Calculated properties

Ru diffusion in bulk Cu by r2SCAN+rVV10 (remark: the same calculation in r2SCAN missed its lab check) -> energy barrier for migration of the pair formed by Ru on a Cu site and a Cu vacancy 1.28 eV